At the HSE level, C₇H₅KOS (C2/c) shows a computed least direct gap of 3.51 eV and a computed band gap with spin-orbit coupling of 3.49 eV.

According to r2SCAN+rVV10, I3 O1 Y2 (C2/m) has an electrons outside the atoms per formula unit of 0.17.

According to r²SCAN, Co2SnAs (P21/c) has a states at the Fermi level per eV per atom of its element (Co 3d) of 0.15, a states at the Fermi level per eV per atom of its element (Sn 5s) of 0.007, a states at the Fermi level per eV per atom of its element (Sn 5p) of 0.026, a states at the Fermi level per eV per atom of its element (As 4s) of 0.008 and a states at the Fermi level per eV per atom of its element (As 4p) of 0.038.

According to r²SCAN, NaBaYWO6 (F-43m) has a quadrupole coupling size (O) of 0.527 MHz and a highest NQR line (O) of 0.155 MHz.

At the r²SCAN level, Co1 Nb1 Rh1 Zn1 (F-43m) shows a unscreened plasma energy of free electrons of 2.46 eV, a lowest plasmon of 15.36 eV, a sunlight absorbed by an opaque piece of 45 %, a daylight through a 10 nm film of 15 % and a mean interband ε2 from 800 to 2500 nm of 29.

At the r²SCAN level, As1 Pt1 Sb1 (P2₁/c) shows a mean Bader basin volume (Pt) of 21.4 Å³, a mean Bader basin volume (Sb) of 22.4 Å³ and a mean Bader basin volume (As) of 19.8 Å³.

At the r²SCAN level, F8 Na2 Pt1 Rb1 (P2/m) shows an electron density of states mass of 15 m_e, an effective density of conduction states at 300 K of 1.5e+21 per cm³, a distance to the next conduction band of its spin of 2.58 eV, a hole mass of 9.4 m_e, a hole density of states mass of 9.8 m_e and an effective density of valence states at 300 K of 7.7e+20 per cm³.

At the r²SCAN level, Ir2 La6 Pt1 Ru1 (R3) shows an electrons per atom (filled shells, Ir 5d) of 8.0, a band centre from the Fermi level (filled shells, Ir 5d) of -2.58 eV, an electrons per atom (filled shells, Pt 5d) of 8.9 and a band centre from the Fermi level (filled shells, Pt 5d) of -3.62 eV.

At the r2SCAN+rVV10 level, Sr6BiSb2P (P21/c) shows an electron mass (at 2° from [10−1]) of 0.20 m_e, an electron mass (along b) of 0.21 m_e and an electron mass (at 22° from the normal to the bc plane) of 0.23 m_e.

At the r²SCAN level, C1 Ca1 Ga1 Ru2 (Cmcm) shows a reflectance (450 nm) of 48 %, a reflectance (550 nm) of 50 %, a reflectance (633 nm) of 55 % and a reflectance (650 nm) of 56 %.

At the r²SCAN level, Bi2 Hf3 Pt1 Zr3 (P-62m) shows a permittivity at 633 nm (ε1) of 0.74 and a permittivity at 633 nm (ε2) of 22.

According to r2SCAN shifted to the HSE06 gap, ordered Hg₀.₂₅Zn₀.₇₅S (P-43m) has a refractive index at long wavelengths of 2.41, an electronic permittivity of 5.79, a refractive index at 589 nm of 2.58, an onset of direct absorption at 1 per μm of 2.41 eV, a computed onset above band gap of 0.02 eV and an onset of direct absorption at 10 per μm of 3.57 eV.

At the r2SCAN+U level, Fe1 Ga1 O6 Ru1 (P-31c) shows a mean Bader basin volume (Fe) of 7.8 Å³, a mean Bader basin volume (Ga) of 6.7 Å³, a mean Bader basin volume (Ru) of 9.2 Å³ and a mean Bader basin volume (O) of 11.4 Å³.

According to r2SCAN+rVV10, C₁₄H₁₇N₃O₅ (P-1) has a mean Bader basin volume (C) of 8.8 Å³, a mean Bader basin volume (H) of 5.1 Å³, a mean Bader basin volume (O) of 16.8 Å³ and a mean Bader basin volume (N) of 14.4 Å³.

At the r2SCAN+rVV10 level, Cl1 Zr1 (R-3m) shows a shear modulus of 18.1 GPa, a Young's modulus of 47.6 GPa, a Poisson ratio of 0.32, a density of 4.66 g/cm³, a hydrostatic bulk modulus of 38.4 GPa and a universal anisotropy index of 2.1.

At the r2SCAN+rVV10 level, Ag1 Au1 S4 Y2 (P-6m2) shows a density of 4.81 g/cm³.

At the r²SCAN level, Al14 Mg13 (Im-3m) shows an interband ε2 (3 eV) of 4.7 and an interband ε2 (5 eV) of 1.0.

At the r²SCAN level, CsRh2F7 (C2/c) shows a distance to the next valence band of 0.00 eV.

At the r²SCAN level, In5 Pt1 Sc1 (P4/mmm) shows a states at the Fermi level of 0.40 per eV per atom.

At the r2SCAN+rVV10 level, Rb2 S6 Y2 Zr1 (C2/m) shows a nearest neighbours (Zr–S) of 2.59 Å, a nearest neighbours (Y–S) of 2.73 Å and a nearest neighbours (Rb–S) of 3.29 Å.

At the r²SCAN level, In1 La5 Ru1 (P4/mmm) shows a reflectance (450 nm) of 55 %, a reflectance (550 nm) of 56 %, a reflectance (633 nm) of 59 % and a reflectance (650 nm) of 59 %.

According to r2SCAN+rVV10 shifted to the HSE06 gap, Br1 I5 Pa1 Rb2 (I4mm) has a refractive index at long wavelengths of 1.84, an electronic permittivity of 3.38, a refractive index at 589 nm of 1.88, a birefringence at long wavelengths of 0.013, a birefringence at 589 nm of 0.015 and a Abbe number of 29.

At the r2SCAN+rVV10 shifted to the HSE06 gap level, C₁₂H₂₂Si₂ (P2₁/c) shows a refractive index at long wavelengths of 1.66, an electronic permittivity of 2.75, a refractive index at 589 nm of 1.69, a birefringence at long wavelengths of 0.044, a birefringence at 589 nm of 0.047 and a Abbe number of 32.

According to r²SCAN, In1 Nb1 Ti6 (Pm-3) has a states at the Fermi level of 1.09 per eV per atom.